r²SCAN + spin-orbit coupling predicts that CoPd9Zn2 (space group P4/mmm) has a μ_orb of Co (spins ∥ a) of 0.085 μB.
r²SCAN+U gives Cr₂PaMoO₈ (space group C2) a μ0M of 0.63 T.
DFT (r2SCAN) predicts that Co₇Ni₉ (space group Pm3̄m) has a cobalt 3d density of states at the Fermi energy per eV per cobalt atom of 0.96 and a nickel 3d density of states at the Fermi energy per eV per nickel atom of 0.85.
r²SCAN + spin-orbit coupling predicts that Mn₃As (space group Cmcm) has a magnetocrystalline anisotropy coefficient of 0.024 MJ/m³ and a magnetocrystalline anisotropy (MCA) of 0.0030 meV per magnetic atom.
r²SCAN + spin-orbit coupling gives CaRh₂O₆ (space group P3̄1m) an O orbital moment for magnetization along [120] of 0.009 μB, a Rh orbital moment for magnetization along [0.55 0 1] of 0.030 μB and an O orbital moment for magnetization along [0.55 0 1] of 0.011 μB.
r²SCAN+rVV10 with HSE06 band edges predicts that ML BiOI on a ZrC(100) electrode (remark: this method failed a lab check: a barrier's change between two contacts, against spectra) has an n-type Schottky barrier of -0.542 eV.
r²SCAN with HSE06 band edges gives substitutional niobium on the zirconium site (NbZr) in tetragonal perovskite SrZrO₃ (remark: The perfect crystal gains by a distortion that a defect or a carrier set off in another calculation, so it is probably unstable at 0 K, and these numbers are for the undistorted form) an emission FWHM at room temperature for hole capture in charge state 0 of 0.70 eV.
r²SCAN with HSE06 band edges gives substitutional fluorine on the oxygen site (FO) in ordered Ba₀.₈Sr₀.₂O (space group I4/m) (2b lattice site, (x, y, z) = (0, 0, 0.5), growth limit where this defect forms most easily) (remark: further charges may be stable) a ΔEf(q = 0) with the Fermi energy at the VBM of 0.39 eV.